DFT results

We ran HSEsol on Pd substituting for Pt in Ti3Pt in Pm-3n (1 in 8) and found that its density of states within about 0.4 eV of the Fermi level is 0.835 states/eV per atom.